crystal; space group; system; functional; result
ScMnFe4; F-43m, No. 216; substitutional Al on the Fe site, 1 in 16; r2SCAN+rVV10; "N(E) within ~0.4 eV of EF 0.916 states/eV per atom; spin polarisation near the Fermi level -55.62 %; net spin magnetisation per cell 47.79 μ_B; largest atomic spin magnetic moment 3.802 μ_B"
MnFe5Ni; R3m; Co substituting for Fe (site 4 of 5), 20% Co; GGA-PBEsol; "N(E) within ~0.4 eV of EF 1.386 states/eV per atom; spin polarisation near the Fermi level -9.11 %; net spin magnetisation per cell 8.191 μ_B; largest atomic spin magnetic moment 2.260 μ_B"
Zr2VSe6; R-3, No. 148; -; r2SCAN+D3(BJ)+SOC; "N(E) within ~0.4 eV of EF 0.457 states/eV per atom; largest atomic spin magnetic moment 1.519 μ_B; maximum absolute site-resolved orbital moment m_orb 0.032 μ_B"
Ba2SrMg; P4mm, No. 99; -; HSE06; N(E) within ~0.4 eV of EF 1.123 states/eV per atom
Cu10Sn3; P63/m, No. 176; substitutional Li on the Cu site (site 1 of 4), 1 in 20; r2SCAN+rVV10; N(E) within ~0.4 eV of EF 0.208 states/eV per atom
Y2ScGaN; P4/mmm, No. 123; neutral Ga vacancy, 30-atom cell; GGA-PBEsol; N(E) within ~0.4 eV of EF 0.681 states/eV per atom
Ti8C2N3; C2/m, No. 12; -; r²SCAN; N(E) within ~0.4 eV of EF 0.504 states/eV per atom
Ni2Fe2Co3; Cm; -; TM; "N(E) within ~0.4 eV of EF 1.030 states/eV per atom; spin polarisation near the Fermi level -51.87 %; largest atomic spin magnetic moment 2.502 μ_B"
Sc5S7; C2/m, No. 12; neutral S vacancy (site 2 of 4), 36-atom cell; GGA-PBEsol; N(E) within ~0.4 eV of EF 0.332 states/eV per atom
platinum ditelluride; P-3m1, No. 164; substitutional Re on the Pt site, 1 in 9; r2SCAN-L; N(E) within ~0.4 eV of EF 0.417 states/eV per atom
Bi2Te3-type indium(III) telluride; R-3m, No. 166; substitutional Au on the In site, 7.14% Au; rev-vdW-DF2; N(E) within ~0.4 eV of EF 0.410 states/eV per atom
Sc3O; P63/mcm, No. 193; -; AM05; N(E) within ~0.4 eV of EF 1.101 states/eV per atom
IrCo5Al6; C2/m, No. 12; -; vdW-DF2; N(E) within ~0.4 eV of EF 0.461 states/eV per atom
Hf3ZrN4; P-6m2; neutral Hf vacancy (site 2 of 2), 32-atom cell; AM05; N(E) within ~0.4 eV of EF 0.254 states/eV per atom
Hf5Si3; P63/mcm, No. 193; -; HSE06; N(E) within ~0.4 eV of EF 0.357 states/eV per atom
Ti6MoCo5; Immm, No. 71; -; GGA-PBEsol; "N(E) within ~0.4 eV of EF 0.893 states/eV per atom; spin polarisation near the Fermi level 12.71 %; largest atomic spin magnetic moment 0.622 μ_B"